clean Rh(111), C atom (in C2H6N; bonded to 3 H and N; one of 2 alike) of the adsorbed product of the step SiMe3* → SiMe2* + Me* (earlier: SiMe3(NMe2) dissociates at its bond to NMe2), coverage 1.01 per nm²
functional: r2SCAN ΔSCF on r2SCAN+rVV10 geometries
remark: its lab check passed, but had no case like this; the product may have lower forms
C 1s binding energy (referenced to the Fermi level, calibrated to one measured line): 285.05 eV

atomic H adsorbate on Si-terminated PtSi(011), indexed with b < a < c, with a preadsorbed F density of 5.7 per nm², 1.58 nm² cell
functional: rev-vdW-DF2
remark: the surface itself rearranges; the layer rearranges into a lower form than its reference; an adsorbed state may be short-lived
shortest H–Pt bond length between adsorbate and surface: 1.62 Å

zinc-blende GaAs, Rh_Ga center, charge +2, atom: As with 1 Rh at 2.37 Å and 3 Ga at 2.52 Å, 2.4 Å from the defect
functional: r2SCAN ΔSCF
remark: such values missed their lab check; one k-point can split like atoms by about 0.3 eV; less sure, as charge may have moved towards the hole
As 3d binding energy shift with respect to the pristine bulk: 0.63 eV
core-hole screening component of the arsenic 3d XPS chemical shift vs. the defect-free crystal: -0.28 eV

monolayer of SnS2 atop a polar In2Te3 monolayer isostructural with α-In2Se3, 2×2 on √3×√3 cells, rotated by 30°, the polar layer strained to fit, the polar layer's dipole towards SnS2, which lies on its fourfold side
functional: r2SCAN+rVV10
remark: not checked against measurements; rough, as the gap is nearly or fully closed
energy of the SnS2 valence-band top with respect to the polar layer's valence-band top: -1.949 eV
SnS2 VBM vs. vacuum below the polar layer: -7.541 eV
conduction band offset of SnS2 relative to the polar layer: -0.910 eV
SnS2 CBM referenced to the vacuum level on the polar-layer side: -5.646 eV

amorphous phase of In-Ga-Zn-O with 2:3:1 cation stoichiometry, O atom (bonded to 2 In and 1 Zn at 1.85 to 2.16 Å), defect-free, quenched sample 6
functional: LAK on r2SCAN geometries
remark: such values missed their lab check; a learned potential made the glass
NQCC C_Q for ¹⁷O: 4.77 MHz

near-interface V_O for SiO2 on polar 4H-SiC faces, model 3, 1.1 Å into the amorphous SiO2 from interface 1, the Si face, (0001), of 4H-SiC against SiO2, at a site bonded to 2 Si
functional: TASK
remark: one site in one model; the same calculation in HSE06 missed its lab check
+2/0 trap level above the valence band edge of 4H-SiC: 0.25 eV

reaction Sc(MeCp)3* → Sc(MeCp)2* + (MeCp)* on Al/Sc-terminated Al3Sc(111) precovered with 2.0 (MeCp) per nm², 2.03 nm² cell
functional: harmonic transition-state theory on r2SCAN+rVV10//rev-vdW-DF2
remark: the same calculation in rev-vdW-DF2 missed its lab check on clean surfaces' barriers; the surface itself rearranges; the barrier may be too high, as the path starts above the reactants' lowest state; the layer rearranges into a higher form than its reference, and a lower one may exist; no saddle, and the path may rise further; may be too fast, as any rise to the separated fragments isn't counted
log10 of the forward rate constant in s⁻¹ at 200 °C: 7.1
log10 of the forward rate constant in s⁻¹ at 300 °C: 8.0
log10 of the forward rate constant in s⁻¹ at 400 °C: 8.6

freestanding (111)-oriented ZrO2 thin film 6 cation layers thick, cut from the ferroelectric orthorhombic Pca2_1 phase, polar axis c, with 1 × (OH⁻ added on the positive face and H⁺ added on the negative face), doped with 2 Al for Zr and 1 O vacancy per 46 Å² cell, dopants in the outermost cation layer at the polarization's positive face
functional: LDA on r2SCAN+rVV10 geometries
remark: not checked against measurements; includes a lasting rearrangement of the host; sensitive to the arrangement of H
Δ[E_vac(+P face) − E_vac(−P face)] on doping: 0.75 eV

alpha-quartz SiO2 in P3221, B_Si–Li_i, charge +1, spin 1/2, about C1 symmetry, nucleus: O with 2 Si at 1.60 to 1.62 Å, 2.61 Å from the atom with the most spin
functional: DD-PBE0 on HSE06 geometries
isotropic ¹⁷O hyperfine constant A_iso: -3.85 MHz
anisotropic part b of the ¹⁷O hyperfine interaction (A∥ = a_iso + 2b): -2.66 MHz
¹⁷O quadrupole coupling constant: -5.39 MHz
site spin magnetisation (Voronoi-cell integration): 0.011 electrons

otherwise clean Ge(001)-2×1, reaction SnH2* → SnH* + H* (decomposition of an adsorbed fragment; the group's H moves to a surface Ge atom that is bonded to its site) bridging neighbouring atoms of two dimers in one row (Ge and Ge), 2.56 nm² cell
functional: HSE06-D3(BJ)//r2SCAN+rVV10
remark: not checked against measurements; a state with two lone dangling bonds may have a lower, spin-polarized form; the surface rearranged as it relaxed
energy change of the reaction: -0.87 eV

amorphous Al2O3 on an amorphous In3GaZn2O8 substrate, Al atom (bonded to 3 O at 1.72 to 1.80 Å and 1 Al at 2.75 Å; 1.6 Å from the defect's centre; 0.4 Å into the amorphous Al2O3 from the interface) at an O vacancy (charge 0; 1.2 Å into the amorphous Al2O3 from the interface) in a stack
functional: HSE06 ΔSCF
remark: atoms' shifts narrowly missed their lab check; one small model of the interface; the frozen core made Al's shifts 12% off in test molecules
aluminum 2p binding energy minus its average over the interior of the amorphous Al2O3 lacking the defect: -1.10 eV

amorphous phase of In-Ga-Zn-O with 3:2:1 cation stoichiometry, In atom (bonded to 5 O; 2.59 Å from the defect) at an O vacancy (charge +2; the missing O was bonded to 4 In; nearest metals In at 2.3 Å, In at 2.4 Å, In at 2.6 Å, In at 2.7 Å and Ga at 3.3 Å)
functional: r²SCAN
remark: such values missed their lab check, which had only other elements; a learned potential made the glass; the structure isn't a minimum in HSE06
¹¹⁵In quadrupolar coupling constant C_Q: 177 MHz
quadrupolar asymmetry parameter ηQ: 0.69